Task: estimate the PBEsol result for CrCo3Te4 [P-43m].
Answer: total magnetic moment per atom 0.14 μB/atom

Task: estimate the rev-vdW-DF2 result for monoclinic H4MnO2F2 [C2/m, #12].
Answer: total magnetic moment per atom 0.56 μB/atom

Q: What does BEEF-vdW give for C30H16N9 [P-1] (at 2 GPa)?
A: The total magnetic moment per atom is 0.00 μB/atom.

Q: What does PBEsol give for Re5Fe [Cmmm] (remark: doubtful: two programs disagree under PBEsol)?
A: The total magnetic moment per atom is 0.11 μB/atom.

Q: What does HSE06 give for orthorhombic CoCdF5 [Immm, #71] (ferromagnetic (001) sheets with alternating magnetization)?
A: The total magnetic moment per atom is 0.00 μB/atom.

Q: What does PBEsol give for tetragonal Pt6CrMo [P4/mmm, #123] (biaxial ε_∥ = +2%, (100) plane)?
A: The total magnetic moment per atom is 0.52 μB/atom.

Task: estimate the vdW-DF2 result for tetragonal IrPt9Mg2 [P4/mmm, #123] (remark: doubtful).
Answer: total magnetic moment per atom 0.00 μB/atom

Task: estimate the BEEF-vdW result for tetragonal Ni4Pd4Fe [I4/mmm, #139].
Answer: total magnetic moment per atom 0.78 μB/atom